hexagonal Ni6CdHg2Pb3 (P-6m2, no. 187) was studied in r2SCAN meta-GGA (remark: doubtful: it includes the strain energy of another functional's geometry), where its ΔE_mix vs. P-6m2 Ni2CdPb and P-6m2 Ni2HgPb equals -1.270 meV per atom.